* Rh [Fm-3m], Cl-O pair (Cl on Rh's site and interstitial O), 108-site supercell, 3.10 Å apart, sharing no host neighbours, O beside 4 Rh: r2SCAN meta-GGA relaxation volume change ΔV_rel on pairing 0.2 Å³, max. displacement of a matrix atom 0.29 Å, net Bader charge of chlorine -0.41 e, d_min(Cl-Rh) 2.38 Å, displacement of Cl from the ideal lattice site 0.46 Å, net Bader charge of oxygen -0.86 e
* cobalt [Fm-3m], pair of N atoms occupying interstitial sites, supercell of 108 sites, pair distance 3.66 Å, 1 shared host neighbour, each N with 6 neighbouring Co: r2SCAN meta-GGA relaxation volume change ΔV_rel on pairing -0.4 Å³, max. displacement of a matrix atom 0.16 Å, net Bader charge of nitrogen -1.21 e, d_min(N-Co) 1.83 Å
* molybdenum [Im-3m], complex of an interstitial C atom and a substitutional Cl_Mo defect, supercell of 108 sites, d_pair = 2.76 Å, no host neighbors in common, CN(C–Mo) = 5: r2SCAN meta-GGA relaxation volume change ΔV_rel on pairing 1.1 Å³, max. displacement of a matrix atom 0.36 Å, net Bader charge of carbon -1.36 e, d_min(C-Mo) 1.94 Å, net Bader charge of chlorine -0.77 e, d_min(Cl-Mo) 2.43 Å
* copper [Fm-3m], substitutional Ta-P pair (both on Cu sites), supercell of 108 sites, pair distance 4.46 Å, ideal sites 4.37 Å apart, 2 shared host neighbours: r2SCAN meta-GGA relaxation volume change ΔV_rel on pairing 0.1 Å³, max. displacement of a matrix atom 0.07 Å, net Bader charge of tantalum 1.16 e, d_min(Ta-Cu) 2.58 Å, displacement of Ta from the ideal lattice site 0.02 Å, net Bader charge of phosphorus -0.56 e
* CuAl2 [I4/mcm], Ru-O pair (Ru on Cu's site and interstitial O), θ phase structure, 96-site supercell, 3.82 Å apart, sharing 1 host neighbour, O beside 4 Al: r2SCAN meta-GGA relaxation volume change ΔV_rel on pairing -0.2 Å³, max. displacement of a matrix atom 0.21 Å, net Bader charge of ruthenium -3.90 e, d_min(Ru-Al) 2.49 Å, displacement of Ru from the ideal lattice site 0.03 Å, net Bader charge of oxygen -1.82 e
* Ir [Fm-3m], F-O pair (F off-centre on a vacant Ir site and O off-centre on a vacant Ir site), 108-site supercell, 2.28 Å apart, on lattice sites 2.72 Å apart, sharing no host neighbours, F beside 2 Ir, O beside 3 Ir: r2SCAN meta-GGA relaxation volume change ΔV_rel on pairing 1.2 Å³, max. displacement of a matrix atom 0.14 Å, net Bader charge of fluorine -0.60 e, d_min(F-Ir) 2.05 Å, displacement of F from the ideal lattice site 1.19 Å, net Bader charge of oxygen -0.78 e
* Ru [P63/mmc], C-O pair (interstitial C and interstitial O), 96-site supercell, 2.46 Å apart, sharing 2 host neighbours, C beside 6 Ru, O beside 4 Ru: r2SCAN meta-GGA relaxation volume change ΔV_rel on pairing -0.3 Å³, max. displacement of a matrix atom 0.40 Å, net Bader charge of carbon -0.82 e, d_min(C-Ru) 1.98 Å, net Bader charge of oxygen -0.95 e, d_min(O-Ru) 1.86 Å
* ruthenium aluminide [Pm-3m], substitutional-interstitial Si-O pair (Si on the Al site), CsCl prototype, 108-site cell, d = 1.74 Å, non-overlapping host neighbour shells, O neighbours: 1 Al + 4 Ru: r2SCAN meta-GGA relaxation volume change ΔV_rel on pairing 0.8 Å³, max. displacement of a matrix atom 0.22 Å, net Bader charge of silicon 1.35 e, d_min(Si-Ru) 2.34 Å, displacement of Si from the ideal lattice site 0.47 Å, net Bader charge of oxygen -1.45 e
* nickel monosilicide [Pnma], substitutional-interstitial As-H pair (As on the Si site), MnP structure type, 96-site supercell model, r = 2.20 Å, 3 common host neighbors, H next to 3 Ni and 1 Si: r2SCAN meta-GGA relaxation volume change ΔV_rel on pairing -0.2 Å³, max. displacement of a matrix atom 0.10 Å, net Bader charge of arsenic -0.10 e, d_min(As-Ni) 2.31 Å, displacement of As from the ideal lattice site 0.14 Å, net Bader charge of hydrogen -0.18 e